Al diffusion along the Σ17 (530)[001] symmetric tilt grain boundary in bcc Mo; GGA-PBEsol (remark: the same calculation in r2SCAN missed its lab check); relative energy of substitutional Al, referenced to the most stable Al state there 0.00 eV; energy of the Al_Mo–V_Mo pair relative to the most stable Al state there 1.34 eV; ΔE$_{int}$ for Al (interstitial or interstitialcy, relative to the most stable Al state there) 1.14 eV